First-principles data

With RPBE on r2SCAN geometries, we obtain for a Pt_Zr center in Zr in P63/mmc, #194 (remark: not checked against measurements) a solution energy of Pt relative to bulk Pt of -1.19 eV.
With PBEsol on r2SCAN geometries, we obtain for V on Si's site in CoSi2 in Fm-3m (rich limits set by the pure elements or spontaneous vacancies, ignoring other compounds) (remark: not checked against measurements) a defect formation energy of dissolved V, Co-rich chemical potentials, bulk V reference of -0.55 eV and a defect formation energy of dissolved V, Si-rich chemical potentials, bulk V reference of 0.32 eV.
Calculations on a Sb_Ti center in Ti in P63/mmc, #194 with r²SCAN (remark: not checked against measurements) yield a solution energy of Sb relative to bulk Sb of -1.34 eV.
Calculations on a P_i center in Mo3Al in Pm-3n, #223 (lowest-energy configuration, first shell of P: 3 Mo + 2 Al, host Mo no longer on lattice sites, P chemical potential from P2 gas) with RPBE on rescaled r2SCAN geometries (remark: not checked against measurements) yield a heat of solution without zero-point correction of 3.37 eV and a solution energy including r2SCAN zero-point energy of 3.42 eV.
Calculations on interstitial Ti in Pd2Si in P-62m with optB86b-vdW on r2SCAN geometries (remark: not checked against measurements) yield a solution energy of Ti relative to bulk Ti of 0.11 eV.
Calculations on interstitial Fe in a-SiN:H with 20 at.% H (in charge state +3, EF = (E_VBM + E_CBM)/2, averaged over the most favourable site per cell) with PBEsol on r2SCAN geometries (remark: not checked against measurements; the glass is a bond-switching model; an electronic state is unsure; the guest binds to a flaw of the glass in some cells) yield a solution energy referenced to bulk Fe of 5.87 eV and an E_sol (ref. free Fe atom) of 0.21 eV.
Calculations on a F_i center in Ti2AlC in P63/mmc, #194 (energetically preferred site, F with 3 Al and 2 Ti neighbors, HF as the F source, H2 released) with r2SCAN+rVV10 on rescaled r2SCAN geometries (remark: not checked against measurements) yield a heat of solution without zero-point correction of -0.50 eV and a solution energy including r2SCAN zero-point energy of -0.57 eV.
With r2SCAN+rVV10 on r2SCAN geometries, we obtain for an added Au atom in a-Al2O3 (in charge state -1, EF = (E_VBM + E_CBM)/2, averaged over the most favourable site per cell) (remark: not checked against measurements; a learned potential made the glass) a solution energy referenced to bulk Au of 2.57 eV and an E_sol (ref. free Au atom) of -1.25 eV.
Calculations on an isolated Ni atom dissolved in bond-switching-generated amorphous SiO2 of standard density (in charge state -1, EF = (E_VBM + E_CBM)/2, averaged over the most favourable site per cell) with r²SCAN (remark: not checked against measurements; the glass is a bond-switching model) yield a solution energy referenced to bulk Ni of 4.71 eV and an E_sol (ref. free Ni atom) of 0.12 eV.
With r2SCAN+rVV10 on rescaled r2SCAN geometries, we obtain for a Br_i center in VSi2 in P6222, #180 (lowest-energy site, Br kicks out Si and occupies its site, Br coordinated by 5 V and 9 Si, host Si displaced off-lattice, Br referenced to gas-phase Br2) (remark: not checked against measurements; the lowest interstitial has a host atom off its site, which may take a high barrier to reach; in the undisturbed crystal it would dissolve less, bind to vacancies much more strongly and perhaps move faster) a heat of solution without zero-point correction of 7.87 eV and a solution energy including r2SCAN zero-point energy of 7.90 eV.
Calculations on a Li_Zr center in ZrSi2 in Cmcm, #63 (Δμi ≤ 0 and vacancy E_f ≥ 0 as the only bounds on the rich limits, no limits from other compounds) with PBEsol on r2SCAN geometries (remark: not checked against measurements) yield a defect formation energy of dissolved Li, Zr-rich chemical potentials, bulk Li reference of 2.50 eV and a defect formation energy of dissolved Li, Si-rich chemical potentials, bulk Li reference of 0.22 eV.
With optB86b-vdW on r2SCAN geometries, we obtain for In on C's site in Mo2C in Pbcn (rich limits set by the pure elements or spontaneous vacancies, ignoring other compounds) (remark: not checked against measurements) a defect formation energy of dissolved In, Mo-rich chemical potentials, bulk In reference of 7.11 eV and a defect formation energy of dissolved In, C-rich chemical potentials, bulk In reference of 7.67 eV.
Calculations on an extra Ni atom in hydrogenated amorphous silicon carbide (SiC:H) with 42% H (charge +2, Fermi level at mid-gap, mean over cells' lowest sites) with r2SCAN+rVV10 on r2SCAN geometries (remark: not checked against measurements; the glass is a bond-switching model) yield a solution energy referenced to bulk Ni of 3.85 eV and an E_sol (ref. free Ni atom) of -0.99 eV.
With optB86b-vdW on r2SCAN geometries, we obtain for a Fe_Si center in TaSi2 in P6222, #180 (Δμi ≤ 0 and vacancy E_f ≥ 0 as the only bounds on the rich limits, no limits from other compounds) (remark: not checked against measurements) a defect formation energy of dissolved Fe, Ta-rich chemical potentials, bulk Fe reference of 0.46 eV and a defect formation energy of dissolved Fe, Si-rich chemical potentials, bulk Fe reference of 1.14 eV.
With RPBE on r2SCAN geometries, we obtain for an added Ta atom in a-TiB2 (relaxation started from the biggest holes in the network, averaged over sites) (remark: not checked against measurements; a learned potential made the glass; the glass settled further at some sites) a solution energy referenced to bulk Ta of -1.09 eV.
With RPBE on r2SCAN geometries, we obtain for a Zr_Hf center in HfN in Fm-3m, #225 (remark: not checked against measurements) a dissolution energy of Zr with elemental bulk Zr and Hf as reference states of -0.22 eV.